Task: estimate the RPA@r2SCAN result for hexagonal NbScHfB₆ (P-6m2).
Answer: ΔH_mix relative to Sc₂NbB₆ (P6/mmm) and Hf₂NbB₆ (P6/mmm) -26.86 meV per atom